At the r2SCAN level, wurtzite Ga0.75Sc0.25N doped with 12.5% B on the cation sites (zero pressure, one Ga30Sc12B6N48 SQS) (remark: not checked against measurements) shows a piezoelectric coupling coefficient k_t^2 of 11.4 %.
According to PBEsol, wurtzite AlN with Gd on 16.7% of the cation sites ((0001) film at -3% biaxial strain, one quasi-random Al40Gd8N48 cell) (remark: the same calculation in r2SCAN+rVV10 missed its lab check) has a piezoelectric coupling coefficient k_t^2 of 3.2 %.
According to HSE06, wurtzite GaN with Mg on 4.17% of the cation sites and Si on 4.17% of the cation sites (stress-free, one quasi-random Ga44Mg2Si2N48 cell) (remark: not checked against measurements) has a piezoelectric coupling coefficient k_t^2 of 1.7 %.
At the LDA level, (Zn, Hf)-codoped w-AlN with Zn on 16.7% and Hf on 16.7% of cation sites ((0001) film, 0% biaxial strain, one Al32Zn8Hf8N48 SQS) (remark: the same calculation in r2SCAN+rVV10 missed its lab check) shows a piezoelectric coupling coefficient k_t^2 of 14.9 %.